Calculated properties

Task: estimate the r2SCAN+rVV10 result for the band of the S-H stretch of weakly hydrogen-bonded SH bonded to Mo (one mode per cell) at the reacting site after the step O-MoOCl3* + H2S → O-MoOCl2(SH)* + HCl (earlier: MoOCl4 binds at O-H and loses Cl as HCl) on OH-terminated α-cristobalite SiO₂(101) with 4.9 single Si-OH groups per nm² (simulation cell of 1.6 nm²) (remark: the product may have lower forms).
Answer: mean length of the bonds involved in the stretch 1.348 Å, longitudinal Cartesian force constant between the bonded atoms 24.2 eV/Å² and H···O hydrogen bond distance 2.44 Å